DFT results

PuWO6 [R-3, rhombohedral]; r²SCAN+U, with HSE06's ε∞; highest vibration at Γ, with the longitudinal shift: 912 cm⁻¹; largest principal refractive index: 2.63
Tl2Mg2O5 [P63/mmc]; r2SCAN; formation energy: -1.60 eV/atom
Hf4SbN4Br2 [R-3m, rhombohedral]; r²SCAN+rVV10; volume: 17.4 Å³/atom
B2CN [Pmma, orthorhombic], (011) surface; r2SCAN; surface energy: 2.14 J/m2
Li4RhAu6Si6 [Im-3m, cubic], spin-orbit: if heavy; Eliashberg theory (on r²SCAN's linear response, with PBEsol's spin-orbit correction); superconducting temperature by isotropic Eliashberg theory: 0.0 K; superconducting temperature by anisotropic Eliashberg theory in r2SCAN, with any correction for spin-orbit coupling: 0.0 K; electron-phonon coupling λ: 0.32; logarithmic mean energy of the phonons that couple in r2SCAN, with any correction for spin-orbit coupling: 15.0 meV; Sommerfeld coefficient γ in r2SCAN, with any correction for spin-orbit coupling: 11.68 mJ/(mol K²); product of λ and the phonons' mean square energy in r2SCAN, with any correction for spin-orbit coupling: 148 meV²
LiCu4B10C10N10I5 [P1, triclinic], gap: HSE06, wavelength: 589, thickness: 500; r²SCAN with spin-orbit coupling, by independent particles and with the shift to HSE06's gap; spread of the onset of absorption between polarisations with spin-orbit coupling: 2.29 eV; limiting solar efficiency of a film 500 nm thick with spin-orbit coupling: 25.5 %; electronic permittivity by independent particles with spin-orbit coupling: 6.84
Ru2AlGe [Fm-3m, cubic]; r²SCAN, with independent particles; film's extinction coefficient k at 193 nm: 1.36; film's refractive index n at 193 nm: 2.74; thickness for an optical density of 3 at 193 nm: 75 nm
KMnFeO4 [P21/m, monoclinic], (001) surface; r²SCAN+U; surface energy: 0.51 J/m2